Simulation summary

With r2SCAN, we obtain for Sc2Si3Ge (space group R-3m, no. 166) (in the unit cell of Sc2Al3Ge) a mean nearest-neighbour (NN) spacing of 2.799 angstrom and a Si-site bond length averaged over the 6 nearest neighbours of 2.654 angstrom. Calculations on SnPd5 (space group R32, no. 155) (in the unit cell of Au5Sn) with r2SCAN yield a mean nearest-neighbour (NN) spacing of 2.948 angstrom and a Pd-site bond length averaged over the 12 nearest neighbours of 2.963 angstrom. Calculations on SnSb2S2Te2 (space group R3m, no. 160) ([1-100] axis strained by +2.4%, remaining dimensions unchanged) with r²SCAN+rVV10 yield a mean nearest-neighbour (NN) spacing of 2.811 angstrom, a min. Sn–1NN distance of 2.923 angstrom and a longest Sn bond length in the first coordination shell of 3.371 angstrom. Calculations on Nb2LuLaO8 (space group Cm, no. 8) (under biaxial strain of +2% in the (001) plane, other dimensions fixed) with r2SCAN yield a mean nearest-neighbour (NN) spacing of 2.008 angstrom, a min. O–1NN distance of 1.818 angstrom and a longest O bond length in the first coordination shell of 2.403 angstrom. Calculations on K2SrO2 (space group P-3m1) with PBEsol yield a mean nearest-neighbour (NN) spacing of 2.546 angstrom, a unit-cell edge length a of 3.787 angstrom and a K-site bond length averaged over the 7 nearest neighbours of 3.110 angstrom. Calculations on Sn2CGe (space group P63mc, no. 186) (under biaxial strain of -3.6% in the (10-10) plane, other dimensions fixed) with r2SCAN yield a mean nearest-neighbour (NN) spacing of 2.275 angstrom, a min. Ge–1NN distance of 2.479 angstrom and a longest Ge bond length in the first coordination shell of 2.539 angstrom. With r2SCAN, we obtain for α-molybdenum monoboride (under biaxial strain of +1.6% in the (100) plane, other dimensions fixed) a mean nearest-neighbour (NN) spacing of 2.108 angstrom, a min. Mo–1NN distance of 2.332 angstrom and a longest Mo bond length in the first coordination shell of 2.557 angstrom. Calculations on Ga2InPdLa (space group I-4m2, no. 119) (in the unit cell of LaPdHgGa2) with r2SCAN yield a mean nearest-neighbour (NN) spacing of 2.704 angstrom and an In-site bond length averaged over the 4 nearest neighbours of 2.643 angstrom. With r2SCAN, we obtain for Mg2SbN (space group R-3m, no. 166) (in the unit cell of Mg2BiN) a mean nearest-neighbour (NN) spacing of 2.448 angstrom and a Sb-site bond length averaged over the 12 nearest neighbours of 3.307 angstrom. With PBEsol, we obtain for InLaSe3 (space group P21/m, no. 11) (in the unit cell of YInSe3) a mean nearest-neighbour (NN) spacing of 2.695 angstrom and a La-site bond length averaged over the 6 nearest neighbours of 2.939 angstrom. With HSE06, we obtain for Ga3P2Sb (space group P-4m2, no. 115) (in the unit cell of Al3P2Sb) a mean nearest-neighbour (NN) spacing of 2.455 angstrom and a Ga-site bond length averaged over the 4 nearest neighbours of 2.472 angstrom. Calculations on InRhPdZn (space group F-43m) (on the lattice of CdRhPdZn) with r2SCAN yield a mean nearest-neighbour (NN) spacing of 2.697 angstrom and an In-site bond length averaged over the 8 nearest neighbours of 2.697 angstrom. With r2SCAN, we obtain for Sr2CdO2ClBr (space group I4mm) (on the lattice of Sr2ZnO2ClBr) a mean nearest-neighbour (NN) spacing of 2.476 angstrom and a Cd-site bond length averaged over the 4 nearest neighbours of 2.041 angstrom. With r2SCAN, we obtain for SnAu2MgTe4 (space group I-4, no. 82) (in the unit cell of MgAg2SnTe4) a mean nearest-neighbour (NN) spacing of 2.774 angstrom and an Au-site bond length averaged over the 4 nearest neighbours of 2.762 angstrom. Calculations on GaSc2C (space group R3m, no. 160) (in the unit cell of Ti2GaC) with r2SCAN yield a mean nearest-neighbour (NN) spacing of 2.302 angstrom and a Sc-site bond length averaged over the 3 nearest neighbours of 2.147 angstrom. Calculations on ceria (ceric oxide) (space group Fm-3m, no. 225) (under biaxial strain of +1.5% in the (111) plane, other dimensions fixed) with r2SCAN yield a mean nearest-neighbour (NN) spacing of 2.354 angstrom, a min. Ce–1NN distance of 2.354 angstrom and a longest Ce bond length in the first coordination shell of 2.385 angstrom. With r2SCAN, we obtain for GaZn2NaO4 (space group I-42m, no. 121) (under biaxial strain of +2% in the (110) plane, other dimensions fixed) a mean nearest-neighbour (NN) spacing of 1.951 angstrom, a min. Zn–1NN distance of 2.007 angstrom and a longest Zn bond length in the first coordination shell of 2.016 angstrom. Calculations on NiPdF6 (space group R-3, no. 148) (sheared by +2.25% between the [0001] and [11-20] axes) with HSE06 yield a mean nearest-neighbour (NN) spacing of 1.915 angstrom, a min. Pd–1NN distance of 1.903 angstrom and a longest Pd bond length in the first coordination shell of 1.908 angstrom. With r2SCAN, we obtain for silver indium disulfide (AgInS2) (space group P3m1, no. 156) (in the unit cell of AgInSe2) a mean nearest-neighbour (NN) spacing of 2.517 angstrom. With HSE06, we obtain for Ce2N2Se (space group P-3m1, no. 164) (under biaxial strain of -3% in the (0001) plane, other dimensions fixed) a mean nearest-neighbour (NN) spacing of 2.398 angstrom, a min. N–1NN distance of 2.250 angstrom and a longest N bond length in the first coordination shell of 2.288 angstrom. With PBEsol, we obtain for indium orthophosphate (InPO4) (space group I-4, no. 82) (in the unit cell of GaPO4) a mean nearest-neighbour (NN) spacing of 1.626 angstrom and an In-site bond length averaged over the 4 nearest neighbours of 2.026 angstrom. Calculations on chalcopyrite copper thiogallate ([110] axis strained by -3%, remaining dimensions unchanged) with HSE06 yield a mean nearest-neighbour (NN) spacing of 2.277 angstrom, a min. Ga–1NN distance of 2.272 angstrom and a longest Ga bond length in the first coordination shell of 2.280 angstrom. Calculations on GaAgSTe (space group I212121, no. 24) (in the unit cell of AgInSTe) with r2SCAN yield a mean nearest-neighbour (NN) spacing of 2.559 angstrom and a Ga-site bond length averaged over the 4 nearest neighbours of 2.538 angstrom. With r2SCAN, we obtain for GaAu2Mn (space group Fm-3m, no. 225) (in the unit cell of MnCu2Ga) a mean nearest-neighbour (NN) spacing of 2.562 angstrom and an Au-site bond length averaged over the 8 nearest neighbours of 2.562 angstrom.